Computed values

We ran LDA on the antipolar Pbca phase of ZrO₂ with Sc substituted on 6.25% of the cation sites and 1.56% of the O sites vacant for charge compensation (in-plane lattice fixed to the polar phase's (001) plane at 0% biaxial strain, most stable orientation of this phase, one Zr₃₀Sc₂O₆₃ special quasirandom structure) (remark: not checked against measurements) and found that its calculated energy gap (counting any defect levels) is 3.43 eV.
We ran LDA on planar-constrained hexagonal h-GaN with 6.25% of the cations replaced by B (zero external stress, random alloy modelled by one Ga₄₅B₃N₄₈ SQS) (remark: the same calculation in HSE06 missed its lab check) and found that its calculated energy gap (counting any defect levels) is 2.01 eV.
We ran HSE06 on r2SCAN+rVV10 geometries on aluminum-doped HfO₂ in the polar Pca2_1 phase, Al on 12.5% of cation sites with compensating V_O on 3.12% of O sites ((111) film, -2% biaxial strain, one Hf₂₈Al₄O₆₂ SQS) (remark: not checked against measurements; a more distorted form of the stress-free polar phase is lower) and found that its calculated energy gap (counting any defect levels) is 5.37 eV.
When O-deficient, Sr-doped monoclinic ZrO₂ (P21/c), 3.12% of cation sites holding Sr and 1.56% of O sites empty for charge neutrality (in-plane lattice fixed to the polar phase's (001) plane at -2% biaxial strain, most stable orientation of this phase, one Zr₃₁SrO₆₃ special quasirandom structure) is calculated with PBEsol (remark: not checked against measurements), the calculated energy gap (counting any defect levels) is 3.69 eV.
When w-GaN:Sc with Sc at 25% of cation sites (Ga₃₆Sc₁₂N₄₈ SQS (one configuration), (0001) film strained biaxially by -3%, homogeneous +P to -P or reverse switching through the layered hexagonal structure) is calculated with HSE06 on r2SCAN+rVV10 geometries, the calculated energy gap (at the transition state) is 3.09 eV.
We ran PBEsol on monoclinic (P21/c) HfO2 with Al on 6.25% of the cation sites and Ta on 6.25% of the cation sites (clamped to the polar phase's (001) plane at +2% biaxial strain, in its own lowest orientation, one quasi-random Hf28Al2Ta2O64 cell) (remark: not checked against measurements) and found that its calculated energy gap (counting any defect levels) is 3.61 eV.
We ran LDA on zinc blende GaN with Mg on 4.17% of the cation sites and O on 4.17% of the anion sites (stress-free, one quasi-random Ga46Mg2N46O2 cell) (remark: the same calculation in HSE06 missed its lab check) and found that its calculated energy gap (counting any defect levels) is 1.86 eV.
We ran HSE06 on r2SCAN+rVV10 geometries on ZrO₂ (Pca2₁) (epitaxially strained to the (111) plane of the polar phase at -1% biaxial strain, in its own lowest-energy orientation) (remark: not checked against measurements) and found that its calculated energy gap is 5.55 eV.
We ran HSE06 on r2SCAN+rVV10 geometries on zinc-substituted zincblende AlN with a cation-site dopant fraction of 6.25% balanced by vacancies at 2.08% of the nitrogen positions (zero external stress, random alloy modelled by one Al₄₅Zn₃N₄₇ SQS) (remark: this method missed its lab check) and found that its calculated energy gap (counting any defect levels) is 2.11 eV.
When scandium-doped Hf₀.₅Zr₀.₅O₂ in the polar Pca2_1 phase, Sc on 12.5% of cation sites with compensating V_O on 3.12% of O sites ((111) film, +2% biaxial strain, one Hf₁₄Zr₁₄Sc₄O₆₂ SQS) is calculated with r²SCAN (remark: not checked against measurements; the polar phase is strongly distorted), the calculated energy gap (counting any defect levels) is 4.12 eV.
We ran HSE06 on r2SCAN+rVV10 geometries on the antipolar Pbca phase of ZrO₂ with 6.25% Ti substitution on the cation sublattice (in-plane lattice fixed to the polar phase's (001) plane at -1% biaxial strain, most stable orientation of this phase, one Zr₃₀Ti₂O₆₄ special quasirandom structure) (remark: not checked against measurements) and found that its calculated energy gap (counting any defect levels) is 4.67 eV.
When the antipolar Pbca phase of HfO₂ with 6.25% Ce substitution on the cation sublattice (in-plane lattice fixed to the polar phase's (001) plane at -2% biaxial strain, most stable orientation of this phase, one Hf₃₀Ce₂O₆₄ special quasirandom structure) is calculated with HSE06 on r2SCAN+rVV10 geometries (remark: not checked against measurements), the calculated energy gap (counting any defect levels) is 4.18 eV.
When wurtzite GaN with Sc on 41.7% of the cation sites ((0001) film at -2% biaxial strain, one quasi-random Ga28Sc20N48 cell, lowest unconstrained path found for polarization reversal in 48 formula units) is calculated with HSE06 on r2SCAN+rVV10 geometries, the calculated energy gap (at the transition state) is 3.74 eV.
We ran LDA on rock-salt MgO with 4 Be for Mg in 16 formula units (one quasi-random cell, (111) film clamped to the lattice of VN, space group P1) (remark: not checked against measurements; for one orientation of the dopants) and found that its calculated energy gap is 4.92 eV.
When yttrium-doped ZrO₂ in the polar Pca2_1 phase, Y on 6.25% of cation sites with compensating V_O on 1.56% of O sites (film orientation (001), biaxial strain +2%, one Zr₃₀Y₂O₆₃ SQS, switching path: uniform, via tetragonal) is calculated with HSE06 on r2SCAN+rVV10 geometries (remark: the tetragonal structure is no minimum here, so the path may pass by others), the calculated energy gap (at the transition state) is 5.16 eV.
We ran HSE06 on r2SCAN+rVV10 geometries on w-ZnO:Cd with Cd at 41.7% of cation sites (zero external stress, random alloy modelled by one Zn₂₈Cd₂₀O₄₈ SQS) (remark: this method missed its lab check) and found that its calculated energy gap (counting any defect levels) is 1.71 eV.
We ran PBEsol on antipolar orthorhombic (Pbca) Hf0.5Zr0.5O2 with Al on 6.25% of the cation sites, Ge on 3.12% of the cation sites and compensating vacancies on 1.56% of the O sites (stress-free, one quasi-random Zr15Hf14Al2GeO63 cell) (remark: not checked against measurements) and found that its calculated energy gap (counting any defect levels) is 3.51 eV.
When the antipolar Pbca phase of ZrO₂ with 9.38% Si substitution on the cation sublattice (zero external stress, random alloy modelled by one Zr₂₉Si₃O₆₄ SQS) is calculated with r2SCAN+rVV10 (remark: not checked against measurements), the calculated energy gap (counting any defect levels) is 3.95 eV.
When TiO₂ (rutile) (film orientation: (111), biaxial strain: +3%, space group: Cc, No. 9) is calculated with DD-PBE0 on r2SCAN+rVV10 geometries (remark: not checked against measurements), the calculated energy gap is 3.20 eV.
When polar orthorhombic HfO₂ (space group Pca2_1) with 6.25% of the cations replaced by Sc and 6.25% by Nb (zero external stress, random alloy modelled by one Hf₂₈Sc₂Nb₂O₆₄ SQS) is calculated with r²SCAN (remark: not checked against measurements), the calculated energy gap (counting any defect levels) is 3.58 eV.
We ran HSE06 on Hf₀.₅Zr₀.₅O₂:Te (Pca2₁, Te on 6.25% of cation sites) (zero external stress, random alloy modelled by one Hf₁₅Zr₁₅Te₂O₆₄ SQS) (remark: not checked against measurements) and found that its calculated energy gap (counting any defect levels) is 4.59 eV.
When wurtzite BeO, 180° domain wall, (101̄0) wall plane (zigzag inversion domain boundary of IDB* type, (0001) biaxial strain of +2%) is calculated with HSE06 on r2SCAN+rVV10 geometries (remark: not checked against measurements; small changes of the gap are unreliable), the calculated energy gap (of a single domain, on the supercell's k-mesh) is 9.21 eV, the calculated energy gap (with the walls, on the supercell's k-mesh) is 9.12 eV, the valence band maximum relative to that of a single domain is 0.06 eV and the conduction band edge relative to a single domain's is -0.03 eV.
When planar-constrained hexagonal h-AlN with 16.7% of the cations replaced by B (wz (0001) in-plane lattice, ε∥ = -3%, 1 SQS, Al₄₀B₈N₄₈) is calculated with LDA (remark: the same calculation in HSE06 missed its lab check), the calculated energy gap (counting any defect levels) is 3.01 eV.
We ran PBEsol on wz-GaN:Mg,Hf with 16.7% Mg and 16.7% Hf as percentages of all cation sites ((0001) film, -2% biaxial strain, one Ga₃₂Mg₈Hf₈N₄₈ SQS) (remark: the same calculation in HSE06 missed its lab check) and found that its calculated energy gap (counting any defect levels) is 1.64 eV.
When planar-constrained hexagonal h-AlN with 41.7% of the cations replaced by Sc (wz (0001) in-plane lattice, ε∥ = -2%, 1 SQS, Al₂₈Sc₂₀N₄₈) is calculated with HSE06 on r2SCAN+rVV10 geometries (remark: this method missed its lab check), the calculated energy gap (counting any defect levels) is 2.31 eV.
When polar orthorhombic Hf₀.₅Zr₀.₅O₂ containing Ge on 3.12% of cation sites and uncompensated V_O on 3.12% of O sites (zero external stress, random alloy modelled by one Zr₁₆Hf₁₅GeO₆₂ SQS) is calculated with HSE06 on r2SCAN+rVV10 geometries (remark: not checked against measurements), the calculated energy gap (counting any defect levels) is 2.76 eV.
We ran HSE06 on w-Al₀.₇₅Sc₀.₂₅N:Y with Y at 8.33% of cation sites (zero external stress, random alloy modelled by one Al₃₂Sc₁₂Y₄N₄₈ SQS) (remark: this method missed its lab check) and found that its calculated energy gap (counting any defect levels) is 4.53 eV.
When (Ga, Sb) co-doped anatase TiO₂ (4 Ga_Ti + 4 Sb_Ti in 8 f.u.) (stress-free P2/c cell, most stable atomic arrangement found) is calculated with HSE06 on r2SCAN+rVV10 geometries (remark: not checked against measurements), the calculated energy gap is 3.73 eV.
We ran HSE06 on r2SCAN+rVV10 geometries on NaCl-type Al₀.₇₅Sc₀.₂₅N with zinc substituting for 18.8% of the cations and charge-balancing vacancies at 6.25% of the nitrogen positions (zero external stress, random alloy modelled by one Al₂₇Sc₁₂Zn₉N₄₅ SQS) (remark: this method missed its lab check) and found that its calculated energy gap (counting any defect levels) is 1.98 eV.
We ran HSE06 on r2SCAN+rVV10 geometries on TiO₂ (anatase, 8 f.u. cell, 4 Zr in place of Ti) (P21, one SQS, σij = 0) (remark: not checked against measurements) and found that its calculated energy gap is 3.90 eV.
When tetragonal (P42/nmc) Hf0.5Zr0.5O2 with Ti on 6.25% of the cation sites (clamped to the polar phase's (001) plane at -3% biaxial strain, in its own lowest orientation, one quasi-random Hf15Zr15Ti2O64 cell) is calculated with HSE06 on r2SCAN+rVV10 geometries (remark: not checked against measurements), the calculated energy gap (counting any defect levels) is 5.20 eV.
When polar orthorhombic (Pca21) Hf0.5Zr0.5O2 with Co on 9.38% of the cation sites and compensating vacancies on 4.69% of the O sites (stress-free, one quasi-random Zr15Hf14Co3O61 cell) is calculated with HSE06 on r2SCAN+rVV10 geometries (remark: not checked against measurements), the calculated energy gap (counting any defect levels) is 3.77 eV.